Computed values

At the r2SCAN level, tetragonal Na₆RaO₄ (space group P4₂/nmc) shows an average partial charge on sodium by Bader partitioning of 0.83 e, an average partial charge on radium by Bader partitioning of 1.40 e and an average partial charge on oxygen by Bader partitioning of -1.59 e.